DD-RSH-CAM gives F vacancy in Mg2NF (I41/amd) a charge-state transition level (+1/0) referenced to the VBM of 3.09 eV, a donor ionization energy (+1/0) of 1.80 eV, an acceptor ionization energy (0/-1) of 3.91 eV and a charge-state transition level (0/-1) under the CBM of 0.97 eV.

hybrid DFT (HSE06) gives a P interstitial in BaSi7P10 (No. 1) (remark: further charges may be stable) a charge-state transition level (+3/+1) referenced to the VBM of 0.67 eV, a charge-state transition level (+3/+1) under the CBM of 0.71 eV, a charge-state transition level (+1/0) referenced to the VBM of 1.35 eV and a donor ionization energy (+1/0) of 0.03 eV.

DD-RSH-CAM predicts that O vacancy in BaHI3O9 (P21/c) (site 4e at 0.23 0.63 0.49) has a charge-state transition level (+2/0) referenced to the VBM of 2.52 eV and a charge-state transition level (+2/0) under the CBM of 3.62 eV.

r²SCAN+rVV10 with HSE06 band edges gives Ag on the Cd site in wurtzite cadmium(II) selenide (remark: further charges may be stable) an acceptor ionization energy (0/-1) of 0.65 eV and a charge-state transition level (0/-1) under the CBM of 0.94 eV.